{"compound": "Zr6GaP2", "space_group": "P-62m", "system": "+3% biaxial strain in the (0001) plane", "method": "r2SCAN+D3(BJ)-ATM+SOC", "calculated E_gap [eV]": 0.0}
{"compound": "Ni9SbSn2", "space_group": "#123", "method": "GGA-PBEsol", "D_calc [g/cm³]": 9.879, "mean nearest-neighbour distance [angstrom]": 2.593, "a-axis lattice constant [angstrom]": 3.678, "c [angstrom]": 11.03, "⟨dNN⟩ (Sb site, 12-fold coordination) [angstrom]": 2.594}
{"compound": "Ba2Cu2PSbF2", "space_group": "#99", "system": "same cell size and shape as Ba2Cu2AsSbF2", "method": "r2SCAN meta-GGA", "mean nearest-neighbour distance [angstrom]": 2.546, "⟨dNN⟩ (P site, 4-fold coordination) [angstrom]": 2.386}
{"compound": "TaAu8", "space_group": "I4/mmm", "method": "TM", "density of states within about 0.2 eV of the Fermi energy [states/eV per atom]": 0.398}
{"compound": "PbGeTeO6", "space_group": "P-6c2", "system": "on the lattice of BaGeTeO6", "method": "r2SCAN meta-GGA", "harmonic average of the effective mass of holes over crystal directions [m_0]": 0.749}
{"compound": "Ag2MnSeO6", "space_group": "#146", "system": "moments aligned in the same direction", "method": "WC+U", "highest spin magnetic moment among all atomic sites [μ_B]": 2.916}
{"compound": "Ti3SeTe5", "space_group": "#156", "system": "+1.5% [1-100]/[11-20] shear strain", "method": "r2SCAN+D3(BJ)", "density of states within about 0.2 eV of the Fermi energy [states/eV per atom]": 0.404, "strain energy per atom [meV per atom]": 0.566, "τ [GPa]": 0.489}
{"compound": "Al4B3P3As4", "space_group": "#160", "system": "+1.5% [0001] uniaxial strain", "method": "SCAN", "average electron effective mass [m_0]": 0.32}
{"compound": "Hf2Rh6C", "space_group": "#225", "method": "vdW-DF-cx", "density of states within about 0.2 eV of the Fermi energy [states/eV per atom]": 0.658}
{"compound": "PtCoNi2B4", "space_group": "Pm", "method": "WC", "remark": "doubtful: it includes the strain energy of another functional's geometry", "formation energy per atom [eV/atom]": -0.2}
{"compound": "BaSbH", "space_group": "P1", "system": "-1.5% biaxial strain in the (010) plane", "method": "GGA-PBEsol", "longest Sb–neighbour distance in the first coordination sphere [angstrom]": 2.917, "strain component in the direction normal to (010) [%]": 1.197}
{"compound": "SrAg2SeTe", "space_group": "#156", "system": "-3% (10-10) biaxial strain", "method": "PET-OMAD-S (machine-learned potential)", "mean atomic volume [Å^3/atom]": 25}
{"compound": "Na2YBiTe4", "space_group": "#10", "method": "MACE-MPA-0 (machine-learned potential)", "mean atomic volume [Å^3/atom]": 33}
{"compound": "InGa3As2Bi2", "space_group": "#25", "method": "PET-OMat-S (machine-learned potential)", "bulk modulus K [GPa]": 41}
{"compound": "WCrNi", "space_group": "#74", "system": "-1% (010) biaxial strain", "method": "r2SCAN meta-GGA", "density of states within about 0.2 eV of the Fermi energy [states/eV per atom]": 1.081, "average in-plane stress (σxx + σyy)/2 (tensile > 0) [GPa]": -4.314}
{"compound": "CoCuBi3", "space_group": "#186", "method": "SCAN+rVV10", "remark": "doubtful: it includes the strain energy of another functional's geometry", "formation energy per atom [eV/atom]": 0.3}
{"compound": "CrZn3Se4", "space_group": "#215", "system": "(110)-layered antiferromagnetic order", "method": "r2SCAN meta-GGA", "density of states within about 0.4 eV of the Fermi energy [states/eV per atom]": 0.498, "highest spin magnetic moment among all atomic sites [μ_B]": 3.631}
{"compound": "Pt2Ni2CuRu3", "space_group": "#107", "method": "HSE06 hybrid DFT", "density of states within about 0.2 eV of the Fermi energy [states/eV per atom]": 0.891}
{"compound": "Rb2TeCl4I2", "space_group": "#87", "method": "r2SCAN meta-GGA", "remark": "without LO-TO splitting", "highest phonon wavenumber at q = 0 (without LO–TO splitting) [cm^-1]": 261}
{"compound": "LaPtAuZn2", "space_group": "P4/nmm", "method": "PET-MAD-S 1.6 (machine-learned potential)", "remark": "doubtful: it relaxed to a cell whose proportions differ from the given one's by over 8%", "mean atomic volume [Å^3/atom]": 20}
{"compound": "Rb2LiAsF6", "space_group": "#225", "system": "[001] axis strained by -3.6%, remaining dimensions unchanged", "method": "M06-SX", "calculated E_gap [eV]": 6.6}
{"compound": "Ba3Mn2FeO9", "space_group": "#156", "system": "(0001) in-plane biaxial strain of +1.5%, no out-of-plane cell relaxation", "method": "BEEF-vdW", "density of states within about 0.4 eV of the Fermi energy [states/eV per atom]": 0.470, "degree of spin polarisation around EF [%]": 26.26, "highest spin magnetic moment among all atomic sites [μ_B]": 3.284}
{"compound": "In2Si2O7", "space_group": "P21/m", "method": "r2SCAN meta-GGA", "remark": "doubtful", "harmonic average of the effective mass of holes over crystal directions [m_0]": 3.711}
{"compound": "Na2CaHfTe4", "space_group": "#10", "system": "(010) in-plane biaxial strain of +2%, no out-of-plane cell relaxation", "method": "HSE06 hybrid DFT", "calculated direct gap Eg,dir [eV]": 0.895, "strain energy per atom [meV per atom]": 5.115, "average in-plane stress (σxx + σyy)/2 (tensile > 0) [GPa]": 1.274}